{"formula": "TlHgAu(CN)3", "sg": "C2/m", "xc": "r2SCAN+rVV10", "computed minimum direct band gap [eV]": 2.63}